{"formula": "t-phase ZrO2 (P42/nmc) with 6.25% In (cation-site basis) and 1.56% compensating O vacancies (O-site basis)", "case": "zero stress, one Zr30In2O63 special quasirandom structure (SQS)", "xc": "r²SCAN+rVV10", "remark": "not checked against measurements", "shortest edge of the pseudocubic cell [Å]": 5.086, "middle edge of the pseudocubic cell [Å]": 5.088, "longest edge of the pseudocubic cell [Å]": 5.194}
{"formula": "Pr-doped monoclinic HfO2 (P21/c) with Pr on 12.5% of cation sites and charge-compensating vacancies on 3.12% of O sites", "case": "zero stress, one Hf28Pr4O62 special quasirandom structure (SQS)", "xc": "r2SCAN meta-GGA", "remark": "not checked against measurements", "shortest edge of the pseudocubic cell [Å]": 5.186, "middle edge of the pseudocubic cell [Å]": 5.232, "longest edge of the pseudocubic cell [Å]": 5.344}
{"formula": "tetragonal P42/nmc Hf0.5Zr0.5O2 with Ti substituting 6.25% of the cations", "case": "-1% biaxial strain relative to the polar phase's (111) plane, lowest-energy orientation for this phase, one Hf15Zr15Ti2O64 SQS cell", "xc": "DFT-LDA", "remark": "not checked against measurements; the tetragonal cell is distorted, and is tetragonal only on average", "shortest edge of the pseudocubic cell [Å]": 5.014, "middle edge of the pseudocubic cell [Å]": 5.032, "longest edge of the pseudocubic cell [Å]": 5.124}
{"formula": "tetragonal (P42/nmc) Hf0.5Zr0.5O2 with Ba on 6.25% of the cation sites and compensating vacancies on 3.12% of the O sites", "case": "clamped to the polar phase's (111) plane at +2% biaxial strain, in its own lowest orientation, one quasi-random Hf15Zr15Ba2O62 cell", "xc": "DFT (PBEsol)", "remark": "not checked against measurements; the tetragonal cell is distorted, and is tetragonal only on average", "shortest edge of the pseudocubic cell [Å]": 5.141, "middle edge of the pseudocubic cell [Å]": 5.175, "longest edge of the pseudocubic cell [Å]": 5.237}
{"formula": "t-phase ZrO2 (P42/nmc) with 6.25% Gd (cation-site basis) and 1.56% compensating O vacancies (O-site basis)", "case": "-2% biaxial strain relative to the polar phase's (001) plane, lowest-energy orientation for this phase, one Zr30Gd2O63 SQS cell", "xc": "DFT (PBEsol)", "remark": "not checked against measurements", "shortest edge of the pseudocubic cell [Å]": 4.975, "middle edge of the pseudocubic cell [Å]": 5.133, "longest edge of the pseudocubic cell [Å]": 5.157}
{"formula": "N-doped tetragonal (P42/nmc) Hf0.5Zr0.5O2 with N on 6.25% of anion sites and charge-compensating O vacancies on 3.12% of O sites", "case": "zero stress, one Hf16Zr16O58N4 special quasirandom structure (SQS)", "xc": "HSE06 hybrid DFT", "remark": "not checked against measurements; the tetragonal cell is distorted, and is tetragonal only on average", "shortest edge of the pseudocubic cell [Å]": 5.083, "middle edge of the pseudocubic cell [Å]": 5.083, "longest edge of the pseudocubic cell [Å]": 5.149}
{"formula": "In-doped monoclinic HfO2 (P21/c) with In on 6.25% of cation sites and charge-compensating vacancies on 1.56% of O sites", "case": "+2% biaxial strain relative to the polar phase's (111) plane, lowest-energy orientation for this phase, one Hf30In2O63 SQS cell", "xc": "r2SCAN meta-GGA", "remark": "not checked against measurements", "shortest edge of the pseudocubic cell [Å]": 4.959, "middle edge of the pseudocubic cell [Å]": 5.132, "longest edge of the pseudocubic cell [Å]": 5.308}
{"formula": "P21/c ZrO2 with 6.25% of the cations replaced by Ti", "case": "0% biaxial strain relative to the polar phase's (111) plane, lowest-energy orientation for this phase, one Zr30Ti2O64 SQS cell", "xc": "r²SCAN+rVV10", "remark": "not checked against measurements; the monoclinic phase is strongly distorted", "shortest edge of the pseudocubic cell [Å]": 5.074, "middle edge of the pseudocubic cell [Å]": 5.175, "longest edge of the pseudocubic cell [Å]": 5.398}
{"formula": "t-phase ZrO2 (P42/nmc) with 6.25% Nd (cation-site basis) and 1.56% compensating O vacancies (O-site basis)", "case": "0% biaxial strain relative to the polar phase's (111) plane, lowest-energy orientation for this phase, one Zr30Nd2O63 SQS cell", "xc": "r²SCAN+rVV10", "remark": "not checked against measurements; the tetragonal cell is distorted, and is tetragonal only on average", "shortest edge of the pseudocubic cell [Å]": 5.114, "middle edge of the pseudocubic cell [Å]": 5.141, "longest edge of the pseudocubic cell [Å]": 5.203}
{"formula": "Al:HfO2 in the non-polar Pbcn phase, with Al on 12.5% of cation sites and compensating V_O on 3.12% of O sites", "case": "zero stress, one Hf28Al4O62 special quasirandom structure (SQS)", "xc": "r²SCAN+rVV10", "remark": "not checked against measurements", "shortest edge of the pseudocubic cell [Å]": 4.878, "middle edge of the pseudocubic cell [Å]": 5.158, "longest edge of the pseudocubic cell [Å]": 5.611}
{"formula": "nonpolar orthorhombic Pbcn HfO2 co-doped with 6.25% Nb on the cation sublattice and 3.12% N on the anion sublattice", "case": "zero stress, one Hf30Nb2O62N2 special quasirandom structure (SQS)", "xc": "r2SCAN meta-GGA", "remark": "not checked against measurements", "shortest edge of the pseudocubic cell [Å]": 4.899, "middle edge of the pseudocubic cell [Å]": 5.212, "longest edge of the pseudocubic cell [Å]": 5.741}
{"formula": "Al-Nb co-doped m-HfO2 (P21/c), 6.25 cat% Al and 6.25 cat% Nb", "case": "-2% biaxial strain relative to the polar phase's (001) plane, lowest-energy orientation for this phase, one Hf28Al2Nb2O64 SQS cell", "xc": "r²SCAN+rVV10", "remark": "not checked against measurements", "shortest edge of the pseudocubic cell [Å]": 4.879, "middle edge of the pseudocubic cell [Å]": 5.130, "longest edge of the pseudocubic cell [Å]": 5.307}
{"formula": "monoclinic (P21/c) HfO2 with uncompensated vacancies on 3.12% of the O sites", "case": "clamped to the polar phase's (001) plane at 0% biaxial strain, in its own lowest orientation, Hf32O62 cell", "xc": "DFT (PBEsol)", "remark": "not checked against measurements", "shortest edge of the pseudocubic cell [Å]": 5.014, "middle edge of the pseudocubic cell [Å]": 5.227, "longest edge of the pseudocubic cell [Å]": 5.245}
{"formula": "antipolar Pbca phase of Hf0.5Zr0.5O2 with In and Nb substituted on 12.5% and 12.5% of the cation sites, respectively", "case": "zero stress, one Hf12Zr12In4Nb4O64 special quasirandom structure (SQS)", "xc": "DFT-LDA", "remark": "not checked against measurements", "shortest edge of the pseudocubic cell [Å]": 4.957, "middle edge of the pseudocubic cell [Å]": 5.015, "longest edge of the pseudocubic cell [Å]": 5.184}
{"formula": "t-phase Hf0.5Zr0.5O2 (P42/nmc) with 18.8% Tm (cation-site basis) and 4.69% compensating O vacancies (O-site basis)", "case": "zero stress, one Hf13Zr13Tm6O61 special quasirandom structure (SQS)", "xc": "DFT (PBEsol)", "remark": "not checked against measurements; nearer to cubic than to tetragonal", "shortest edge of the pseudocubic cell [Å]": 5.106, "middle edge of the pseudocubic cell [Å]": 5.110, "longest edge of the pseudocubic cell [Å]": 5.111}
{"formula": "antipolar o-ZrO2 (Pbca) with 9.38% Zn cation substitution compensated by 4.69% vacancies on the O sublattice", "case": "zero stress, one Zr29Zn3O61 special quasirandom structure (SQS)", "xc": "r2SCAN meta-GGA", "remark": "not checked against measurements", "shortest edge of the pseudocubic cell [Å]": 5.062, "middle edge of the pseudocubic cell [Å]": 5.116, "longest edge of the pseudocubic cell [Å]": 5.217}